ScSi (Cmcm, #63)
functional: r²SCAN + defect scattering theory
remark: not checked against measurements; it's magnetic in only some functionals
Δρ0 per at.% excess Sc, Si-vacancy-compensated, dilute limit: 95.4 μΩ cm